Computed values

crystal; space group; system; functional; remark; result; experiment
TiCoIrSn; I-4m2, no. 119; -; r2SCAN+rVV10; -; volume 14.6 Å³/atom; -
TiCu2Zn; Fm-3m; -; r²SCAN; -; "electron-phonon coupling constant λ 0.240; electrons' mean free path at 300 K 8.555 nm"; -
Ta3S2; I4/mmm; -; rVV10; -; "density of states within about 0.2 eV of the Fermi level 0.461 states/eV per atom; shear modulus (Hill average) 53.63 GPa; Young's modulus (Hill average) 131.3 GPa; elastic constant C11 299.0 GPa; elastic constant C12 98.82 GPa; elastic constant C13 20.89 GPa"; -
TiSe2Br2; C2/m, no. 12; -; rVV10; -; lowest optical phonon at the zone centre (negative if imaginary) 55.13 cm⁻¹; -
BaSrSn2N4; I-4; -; mBEEF; -; calculated band gap 1.71 eV; -
NaFeTiS4; Cm, no. 8; at 2.5 GPa; optB86b-vdW; -; "density of states within about 0.2 eV of the Fermi level 0.473 states/eV per atom; spin polarisation near the Fermi level -68.13 %; largest spin moment on one atom 0.832 μB"; -
LaHfTaO6; P42nm, no. 102; -; HSE; -; calculated band gap 4.92 eV; -
Ti2N (dititanium nitride); P63/mmc, no. 194; -; r²SCAN; -; "density of states within about 0.2 eV of the Fermi level 1.019 states/eV per atom; Drude plasma energy (mean over directions) 3.324 eV; Drude plasma energy (in the basal plane) 2.893 eV; Drude plasma energy (along c) 4.051 eV; resistivity times mean free path, ρλ (mean over directions) 10.02 10⁻¹⁶ Ω m²; resistivity times mean free path, ρλ (in the basal plane) 14.01 10⁻¹⁶ Ω m²"; -
Pd7Te; Fm-3m, no. 225; -; GGA-PBEsol; -; lowest optical phonon at the zone centre (negative if imaginary) 10.82 cm⁻¹; -
GaN; R3m; on the lattice of AlN; GGA-PBEsol; -; static dielectric constant 9.3; unstrained GaN (P63mc): static permittivity = 8.9 (300 K)
PtNi5; P4/mmm, no. 123; fixed CoNi5 cell; LDA; -; "density of states within about 0.2 eV of the Fermi level 1.629 states/eV per atom; spin polarisation near the Fermi level -69.89 %; largest spin moment on one atom 0.624 μB"; -
B2NP; Pmc21; -; GGA-PBEsol; -; formation energy -0.46 eV/atom; -
Sr2Ru4Ge2AsP; Amm2, no. 38; (100) biaxial strain, ε = +2%; MACE-MPA-0 (machine-learned potential); -; lowest optical phonon at the zone centre (negative if imaginary) 81.32 cm⁻¹; -
Zr3Sc3Ru2Pd4; I4/mmm, no. 139; (110) biaxial strain, ε = +0.8%; HSE; -; "density of states within about 0.4 eV of the Fermi level 0.492 states/eV per atom; energy relative to the unstrained cell 2.060 meV/atom; mean in-plane stress, positive in tension 2.139 GPa"; -
MoO3; P63; -; GGA-PBEsol; without LO-TO splitting; highest zone-center phonon 967 cm-1; MoO3 (α, orthorhombic, Pnma): highest zone-centre phonon = 995 cm⁻¹ (powder, Raman-active modes only, Raman scattering)
Cs3TaS2Se2; Fmm2, no. 42; (001) biaxial strain, ε = -2%; MACE-MPA-0 (machine-learned potential); -; "energy relative to the unstrained cell 3.480 meV/atom; mean in-plane stress, positive in tension -0.724 GPa"; -